Simulation summary

Crystal & Case & Theory & Remark & Number of broken back bonds in the cell \\
\hline
GaN(10$\bar{1}$0) with OH singly capping each uppermost Ga and H singly capping each uppermost N, 6.1 OH per nm² of which are substituted by F & lateral cell area of 0.99 nm² & r²SCAN+rVV10 & - & 0 \\
SrO-terminated tetragonal SrTiO$_{3}$ (001), originally clean, after adsorbing 2.5 HCl per square nanometre & lateral cell area of 1.21 nm² & r²SCAN+rVV10 & - & 0 \\
reconstructed clean C54-TiSi$_{2}$(001) after adsorption of 3.8 F per nm² & lateral cell area of 1.57 nm² & r²SCAN+rVV10 & a rebuilt layer, which a real surface needn't reach & 13 \\
diamond(100)-(2×1), with one H on each dimer atom, after adsorbing 1.0 O per nm² & lateral cell area of 1.01 nm² & r²SCAN+rVV10 & a rebuilt layer, which a real surface needn't reach & 1 \\
initially bare AlN(10-10), after adsorbing 13.0 Cl per nm² & 0.93 nm² cell & r²SCAN+rVV10 & a rebuilt layer, which a real surface needn't reach & 9 \\
fluorinated wurtzite-type ZnO(10$\bar{1}$0) (restructured, F-bearing) after a surface HF uptake of 3.0 molecules/nm² & lateral cell area of 1.34 nm² & r²SCAN+rVV10 & a rebuilt layer, which a real surface needn't reach & 23 \\
Ge(100)-(2×1) with singly H-capped dimer atoms and 0.8 O/nm² adsorbed & lateral cell area of 1.28 nm² & r²SCAN+rVV10 & - & 0 \\
initially bare Co(0001), after adsorbing 9.5 H per nm² & 0.63 nm² cell & r²SCAN+rVV10 & - & 0 \\
initially bare NbN(100), after adsorbing 1.3 H per nm² & 0.78 nm² cell & r²SCAN+rVV10 & - & 0 \\
initially bare α-MoO3(010), after replacing 5.4 O per nm² by 2 Cl each & 1.29 nm² cell & r²SCAN+rVV10 & a rebuilt layer, which a real surface needn't reach; the slab may be too thin & 3 \\